Calculated properties

Compound & Space group & Theory & Valence spin splitting [meV] & Conduction spin splitting [meV] \\
\hline
MgCd4Se5 & R3m & r2SCAN + SOC & 0.00 & 0.00 \\
Sr2GeO4 & Pna21 & r2SCAN + SOC & 0.00 & 0.00 \\